Computed values

compound & symmetry & system & observed & method & remark & result \\
\hline
WSSe & - & 2D form, biaxial strain ε_∥ = +1.5% & - & WC & doubtful & E_vac − E_CBM 4.30 eV \\
zinc-blende gallium arsenide & F-43m, #216 & - & electron mass = 0.067 m_e (bulk) & PBE+D2 & - & m_e* 0.04 m_0 \\
WSnS3Te & P3m1, #156 & - & - & PBE+D3(BJ) & - & average volume per atom 21.4 Å3/atom \\
WGePbO6 & P2, #3 & in the ZrGePbO6 lattice & - & LAK & doubtful & m_e* 1.18 m_0 \\